Calculated properties

1. Mg₃Te₂Se [#36], temperature: 600, bands: hse06, carriers: holes, doping: 19: perturbation theory (r²SCAN) electronic permittivity, as AMSET was given it 4.8
2. In₂CdSiAs₄ [#121]: perturbation theory (r²SCAN) electronic permittivity, as AMSET was given it 11.9
3. ZnSc2S4 [Fd-3m]: perturbation theory (r²SCAN) electronic permittivity, as AMSET was given it 6.8
4. tetragonal silicon disulfide: perturbation theory (r²SCAN) electronic permittivity, as AMSET was given it 4.8
5. PdSrTeO₆ [#149]: perturbation theory (r²SCAN) electronic permittivity, as AMSET was given it 4.5
6. MgHg₂Te₃ (magnesium mercury telluride) [#44], temperature: 600, bands: hse06, carriers: electrons, doping: 19: perturbation theory (r²SCAN) electronic permittivity, as AMSET was given it 9.4
7. PbMg₂GeP₄ [#82]: perturbation theory (r²SCAN) electronic permittivity, as AMSET was given it 9.7
8. antiperovskite Sr₃SbN [#221]: perturbation theory (r²SCAN) electronic permittivity, as AMSET was given it 8.2
9. MgCdS₂ (magnesium cadmium sulfide) [#115]: perturbation theory (r²SCAN) electronic permittivity, as AMSET was given it 4.5
10. RbKTe [P4/nmm]: perturbation theory (r²SCAN) electronic permittivity, as AMSET was given it 3.6
11. Bi₂Pb₂Te₄S [#164]: perturbation theory (r²SCAN) electronic permittivity, as AMSET was given it 20.8